elementary step CCHCHCHC* + O* → CCHCCHC* + OH* on Ni(111) / optB88-vdW//rev-vdW-DF2 (remark: the same calculation in rev-vdW-DF2 missed its lab check; a much lower path may exist) / activation energy relative to the separately adsorbed reactants: 2.16 eV
4H-SiC [P6₃mc], B_Si-F_C pair, 4H polytype, charge 0, on the C site with 4 Si at 1.89 Å and the Si site with 4 C at 1.89 to 1.90 Å, atom: Si with 1 F at 1.64 Å and 3 C at 1.83 to 1.85 Å, 1.6 Å from the defect / PBEsol ΔSCF on r2SCAN geometries (remark: such values missed their lab check; the frozen core may make Si's shifts 10 to 20% too large) / ΔE_B(Si 2p) relative to the same site in the perfect lattice: 0.70 eV / Si 2p core-level binding energy shift relative to the average over Si sites in the perfect crystal: 0.68 eV
isolated neutral Mg–Sr diatomic system, zero of energy at infinitely separated atoms, lowest electronic state obtained / scalar-relativistic LDA (remark: not checked against measurements) / interaction potential at an internuclear distance of 0.5 Å: 951.0 eV / interaction potential at an internuclear distance of 0.6 Å: 544.9 eV / interaction potential at an internuclear distance of 0.7 Å: 322.3 eV / interaction potential at an internuclear distance of 0.8 Å: 203.6 eV / interaction potential at an internuclear distance of 0.9 Å: 136.9 eV / interaction potential at an internuclear distance of 1 Å: 95.96 eV
Cl-loss channel forming PHCl⁻ in DEA to gaseous PHCl₂ / PBE0-D3(BJ)//ωB97X-D3(BJ) (remark: not checked against measurements) / thermochemical threshold at 0 K: 1.97 eV
bulk GaF3 [R-3c], etch reaction GaF3(s) + PMe3(g) → GaF3(PMe3)(g) / RPBE//r2SCAN+rVV10 (remark: only r2SCAN+rVV10 has a lab check's verdict) / overall reaction energy per atom removed: -0.25 eV
B:AlN (layered hexagonal, held planar, 25 cat.% B, full dopant columns along [0001]), σ = 0, Al₃₆B₁₂N₄₈ supercell / LDA (remark: not checked against measurements) / relative energy (wurtzite phase = 0): 320.2 meV per formula unit
SrAs₃ [C2/m], r2SCAN-optimized geometry, lattice parameters a > b > c / r2SCAN + Boltzmann transport with a constant mean free path (remark: not checked against measurements; without dispersion, so weakly bound layers or chains may lie too far apart; its Fermi surface is small, so slight doping could change this greatly) / relative resistivity change in a transverse magnetic field (orbital effect, averaged over three axes, B times mean free path of 100 T nm): 7.2 % / relative resistivity change in a transverse magnetic field (orbital effect, averaged over three axes, B times mean free path of 1000 T nm): 260 % / longitudinal orbital magnetoresistance Δρ/ρ at Bℓ = 100 T nm, averaged over three axes: 3.1 % / longitudinal orbital magnetoresistance Δρ/ρ at Bℓ = 1000 T nm, averaged over three axes: 30 %
the gas-phase dissociation GeH3(SiH3)⁻ → GeH2(SiH3)⁻ + H / ωB97M-V//ωB97X-D3(BJ) (remark: not checked against measurements; the ion is at best metastable) / energy change on dissociation at 0 K: 1.02 eV
hydroxylated m-HfO₂(1̄11) with terminal and bridging OH coverages of 2.3 and 2.3 nm⁻², C atom (bonded to 2 H, O and C) of intact adsorbed BuOH, θ = 0.76 nm⁻² / r2SCAN on r2SCAN+rVV10 geometries / net Bader charge of the carbon atom in the ground state: 0.45 e / final-state Bader charge of C, including the core-hole charge: -0.57 e / increase in the adsorbate's Bader electron population with the core hole (an overestimate of the charge transfer): 0.13
amorphous mixed oxide of indium, gallium and zinc in the atomic proportions 1:2:1, In atom (neighbours O at 2.03, 2.12, 2.14, 2.16, 2.26 and 2.59 Å; nearest metal Ga at 3.24 Å; 2.59 Å from the defect) at interstitial H (charge +1; as a hydroxyl; nearest metals In at 2.5 Å, Ga at 2.5 Å, In at 2.6 Å, Ga at 3.0 Å and Ga at 3.0 Å) / r2SCAN (remark: not checked against measurements; a learned potential made the glass; includes a lasting rearrangement of the glass; without the cell's charged background, about 0.2 eV higher per unit of positive charge; with the core hole its sign may differ) / initial-state chemical shift of the In 1s binding energy from its mean in the defect-free film: 0.10 eV / initial-state ΔBE(In 1s) vs. the same atom without the defect: 0.15 eV
F in place of one Ni atom 4.3 Å below the Al-terminated NiAl(100) surface, F relaxes off the site / RPBE on rescaled rev-vdW-DF2 geometries (remark: the same calculation in rev-vdW-DF2 missed its lab check on pure metals; the clean slab may be magnetic) / ΔE_sub for μ(F) = E(HF gas) − ½ E(H₂ gas) and μ(Ni) = E(FM solid Ni): 1.88 eV
a-InGaO (In:Ga = 1:2), In atom (neighbours O at 2.10, 2.11, 2.21, 2.23, 2.36 and 2.46 Å; nearest metal Ga at 3.15 Å; 4.54 Å from the defect) at an O vacancy (charge +1; the missing O was bonded to 1 In and 2 Ga; nearest metals Ga at 1.7 Å, In at 2.1 Å, Ga at 2.5 Å, In at 3.1 Å and Ga at 3.6 Å) / HSE06 on r2SCAN geometries (remark: a learned potential made the glass; this form is never the stable one in HSE06) / spin-up minus spin-down s-electron count in the atomic PAW sphere: 0.001 electrons / p contribution to the atom's net spin in its projector augmented-wave (PAW) sphere: 0.000 electrons / d-orbital spin population in the atom's PAW sphere: 0.000 electrons